one Pt atom filling a monovacancy 2.5 Å beneath the Mo(111) surface by BEEF-vdW on rescaled rev-vdW-DF2 geometries (remark: the same calculation in rev-vdW-DF2 missed its lab check on pure metals) -> substitution energy of Pt for Mo relative to bulk Pt and bulk Mo 0.58 eV, energy of the impurity at this site relative to the same kind of site 5.2 Å deep (negative means more stable here) 0.01 eV
Ru in place of one Si atom 0.4 Å below the Si-terminated TaSi2(10-12) surface by rev-vdW-DF2 (remark: this method missed its lab check on pure metals) -> substitution energy of Ru for Si relative to bulk Ru and bulk Si 1.50 eV, energy of the impurity at this site relative to the same kind of site 4.2 Å deep (negative means more stable here) -0.16 eV
one molybdenum atom incorporated on the silicon sublattice in the outermost plane of the silicon-terminated (111) face of NiSi2, structural relaxation displaces molybdenum from the site by rev-vdW-DF2 (remark: this method missed its lab check on pure metals) -> substitution energy of Mo for Si relative to bulk Mo and bulk Si 0.53 eV, energy of the impurity at this site relative to the same kind of site 4.6 Å deep (negative means more stable here) -0.30 eV
In in place of one Pd atom 2.3 Å below the Pd(111) surface by RPBE on rescaled rev-vdW-DF2 geometries (remark: the same calculation in rev-vdW-DF2 missed its lab check on pure metals) -> In-on-Pd defect formation energy E_f (chemical potentials: gas-phase InH3 − 3/2 H2 for In, elemental solid for Pd) -3.74 eV, energy of the impurity at this site relative to the same kind of site 4.5 Å deep (negative means more stable here) -0.15 eV
Nb_Si in MoSi2(112) (tetragonal phase, Si termination, depth 4.4 Å) by r²SCAN+rVV10 on rescaled rev-vdW-DF2 geometries (remark: the same calculation in rev-vdW-DF2 missed its lab check on pure metals) -> substitution energy of Nb for Si relative to bulk Nb and bulk Si 1.67 eV
one Ni atom filling a monovacancy 4.6 Å beneath the Pt(111) surface by r²SCAN+rVV10 on rescaled rev-vdW-DF2 geometries (remark: the same calculation in rev-vdW-DF2 missed its lab check on pure metals; magnetic, but relaxed without spin) -> formation energy of substitutional Ni with respect to elemental solid Pt and ferromagnetic bulk Ni -0.20 eV
substitutional potassium on an tantalum site in a-Ta4N5, mean of the per-site values by r2SCAN meta-GGA (remark: not checked against measurements; a learned potential made the glass) -> ΔE_sub, reference: bulk K, bulk Ta 2.15 eV
one S atom filling a monovacancy 1.8 Å beneath the Cu(100) surface by rev-vdW-DF2 (remark: this method missed its lab check on pure metals; metastable, as the impurity lies over 1 eV lower away from the site) -> energy to replace one copper atom with sulfur, using gaseous H2S minus H2 as the source and solid copper as the sink 0.63 eV, energy of the impurity at this site relative to the same kind of site 5.4 Å deep (negative means more stable here) 0.14 eV
Si in place of one Ti atom 1.0 Å below the Si-terminated C54-TiSi2(111) surface, axes chosen so that a < b < c by BEEF-vdW on rescaled rev-vdW-DF2 geometries (remark: the same calculation in rev-vdW-DF2 missed its lab check on pure metals; the clean surface is partly reconstructed; a whole plane shifted sideways, so it may depend on the slab's size) -> substitution energy of Si for Ti relative to bulk Si and bulk Ti 2.66 eV, energy of the impurity at this site relative to the same kind of site 4.7 Å deep (negative means more stable here) -1.43 eV
substitutional Si on the Ni site 0.7 Å below the Ni-terminated δ-Ni2Si(100) surface, shortest axis b, longest axis c by rev-vdW-DF2 (remark: this method missed its lab check on pure metals; the clean slab may be magnetic) -> energy to replace one nickel atom with silicon, using solid silicon and ferromagnetic solid nickel as reservoirs 0.30 eV
Ge in place of one Ru atom in the top plane of the Ru(10-10) surface by RPBE on rescaled rev-vdW-DF2 geometries (remark: the same calculation in rev-vdW-DF2 missed its lab check on pure metals) -> substitution energy of Ge for Ru relative to bulk Ge and bulk Ru -1.63 eV, energy of the impurity at this site relative to the same kind of site 4.6 Å deep (negative means more stable here) -1.93 eV
Ti_Al defect in the first atomic plane of the Al-terminated (001) facet of θ-CuAl2 by rev-vdW-DF2 (remark: this method missed its lab check on pure metals) -> substitution energy of Ti for Al relative to bulk Ti and bulk Al 0.31 eV, energy of the impurity at this site relative to the same kind of site 4.7 Å deep (negative means more stable here) 0.60 eV
substitutional P at the Ni site 0.3 Å below the Ni/Si-terminated NiSi(111) surface, lattice constants ordered b < a < c, phosphorus displaced from the site upon relaxation by r²SCAN+rVV10 on rescaled rev-vdW-DF2 geometries (remark: the same calculation in rev-vdW-DF2 missed its lab check on pure metals) -> substitution energy of P for Ni (P referenced to gas-phase PH3 minus 3/2 H2, Ni to ferromagnetic bulk Ni) 0.19 eV, energy of the impurity at this site relative to the same kind of site 4.0 Å deep (negative means more stable here) -2.40 eV
one Ti atom filling a monovacancy 2.2 Å beneath the Rh(111) surface by r²SCAN+rVV10 on rescaled rev-vdW-DF2 geometries (remark: the same calculation in rev-vdW-DF2 missed its lab check on pure metals; the slab may have a lower magnetic state) -> substitution energy of Ti for Rh relative to bulk Ti and bulk Rh -3.16 eV, energy of the impurity at this site relative to the same kind of site 4.3 Å deep (negative means more stable here) -0.62 eV
substitutional Cu at the W site 3.1 Å below the Si-terminated (112) surface of tetragonal WSi2 by RPBE on rescaled rev-vdW-DF2 geometries (remark: the same calculation in rev-vdW-DF2 missed its lab check on pure metals) -> substitution energy of Cu for W relative to bulk Cu and bulk W 1.85 eV, energy of the impurity at this site relative to the same kind of site 5.1 Å deep (negative means more stable here) -0.46 eV
one Cl atom filling a monovacancy 3.8 Å beneath the Ir(100) surface by r²SCAN+rVV10 on rescaled rev-vdW-DF2 geometries (remark: the same calculation in rev-vdW-DF2 missed its lab check on pure metals; the real surface reconstructs, unlike this one) -> substitution energy ΔE_sub (Cl source: HCl gas minus 0.5 H2, Ir sink: solid Ir) 5.23 eV